At the EV93 level, the Ag-Ir-Cu compound AgIr$_{2}$Cu$_{21}$ (P2/m) shows a density of states within about 0.4 eV of the Fermi level of 0.451 states/eV per atom.